crystal, space group, case, functional, remark, result
SiGe, "Iba2, No. 45", -, rSCAN, -, mean atomic volume 19.7 Å^3/atom
Ti2HfMoC4, P2/m, -, PBEsol, doubtful: it includes the strain energy of another functional's geometry, E_form -0.70 eV per atom
NbTaCN, "R3m, No. 160", -, rVV10, -, electronic density of states near the Fermi level (within about 0.2 eV) 0.292 states/eV per atom; Fermi velocity averaged over the Fermi surface 7.861 10⁵ m/s
CdSnO2, "P4mm, No. 99", external pressure of 4.5 GPa, PBE+D3(BJ), -, unit-cell parameter a 3.924 Å; cell parameter along the c axis 3.953 Å; calculated density 7.179 g/cm3; mean nearest-neighbour distance 2.201 Å; shortest O nearest-neighbour distance 2.187 Å; distance from O to its farthest first-shell neighbor 2.244 Å
PdPtTe2, Pmmm, +3% uniaxial strain along [001], PET-OMat-S (machine-learned potential), -, strain energy 4.687 meV/atom; longitudinal stress in uniaxial tension (+) or compression (−) 1.838 GPa
NiAs-type molybdenum mononitride, "P63/mmc, No. 194", -, LDA (VWN), -, electronic density of states near the Fermi level (within about 0.2 eV) 0.485 states/eV per atom; Fermi velocity averaged over the Fermi surface 6.871 10⁵ m/s
PbHfBa2O6, "P4/mmm, No. 123", -, SevenNet-0 (machine-learned potential), -, incompressibility 122 GPa
LaNiGa2, Cmmm, +0.75% biaxial strain in the (001) plane, LDA, -, unit-cell parameter a 4.190 Å; length of lattice vector b 17.38 Å; cell parameter along the c axis 4.123 Å; calculated density 7.456 g/cm3; mean nearest-neighbour distance 2.591 Å; shortest Ni nearest-neighbour distance 2.385 Å
Zn5MgO6, "P31m, No. 157", (0001) plane strained biaxially by -2.25%, LDA, -, hole effective mass (harmonic mean over directions) 0.574 m₀
gamma-triphosphorus pentanitride, -, -, HSE06@PBE, -, theoretical minimum direct band gap 4.784 eV
InAg3, "P-3m1, No. 164", (0001) plane strained biaxially by -1.2%, PBEsol, without LO-TO splitting, highest phonon wavenumber at q = 0 (without LO–TO splitting) 169 cm-1
Fe2AsBr, P-6m2, at 10 GPa, PBEsol, -, relative volume variation -13.18 %